Simulation summary

Crystal & Space group & Theory & V/N [Å3/atom] \\
\hline
LaNi2SbN & Cmcm, No. 63 & r2SCAN & 16.3 \\
Nb2WRh3Al6 & Cmmm & r2SCAN & 14.7 \\
CsRb2Cr3Se6 & Cm, No. 8 & r2SCAN+rVV10 & 25.0 \\
Hf4ZrSSe9 & Cm & PET-MAD-S 1.6+D3(BJ) (machine-learned potential) & 24.9 \\
Y2Ga4ScAlN8 & Amm2, No. 38 & HSE06 & 13.1 \\
Ta2Mo3 & P4/mmm & PBEsol & 16.1 \\
Cd8S6TeSe & Pm, No. 6 & PBEsol & 26.1 \\
Ti6Fe4AlIn & I4/mmm, No. 139 & r2SCAN & 14.4 \\